Simulation summary

ZrPbTl2S4 [C2/c, no. 15] by r2SCAN meta-GGA -> bulk modulus 44 GPa
ScMoB4 [Immm] by r2SCAN meta-GGA -> formation energy -0.74 eV per atom